Within DFT-HSE06, Ga2Se3 (gallium(III) selenide) (#109) is found to have a calculated lowest direct bandgap of 2.778 eV. Experimentally, Ga2Se3 (α, sphalerite, F-43m) has a smallest direct gap of 2.1 eV.

AgGa2S3I (#8) was studied in DFT-PBEsol, where its transverse wave speed c_T in a polycrystalline solid equals 2.003 km/s and its Debye temperature derived from elastic moduli equals 231.4 K.

Within DFT-PBEsol, KSe4S4 (#82) (remark: doubtful: it relaxed to a cell whose proportions differ from the given one's by over 8%) is found to have a cell volume per atom of 31.2 Å³/atom.

Within BLYP, InGaMo2O8 (P-3m1) is found to have a cell volume per atom of 18.6 Å³/atom.